Calculated properties

CsBa₂Bi (space group R-3m, No. 166) by r²SCAN+rVV10 → density ρ 3.47 g/cm3, atomisation energy per atom 2.54 eV per atom
Ca(OH)Cl (space group P6₃mc, No. 186) by vdW-DF-cx → density ρ 2.46 g/cm3, E_compound − E_competing phases -59 meV/atom